ordered In0.25Ga0.5Al0.25P in Amm2, no. 38 by DFT-PBE → harmonic mean of the directional hole effective masses 0.243 mₑ